Simulation summary

Task: estimate the LAK on r2SCAN geometries result for an O atom (bonded to 2 In and 1 Zn; 3.45 Å from the defect) at an O vacancy holding one H (charge +1; as H on metal; the missing O was bonded to 2 Ga and 2 Zn; nearest metals Zn at 1.7 Å, Ga at 1.7 Å, Ga at 2.3 Å, Zn at 2.6 Å and Zn at 3.6 Å) in non-crystalline InGaZnO₄ (remark: such values missed their lab check; a learned potential made the glass).
Answer: quadrupole coupling C_Q of ¹⁷O 3.80 MHz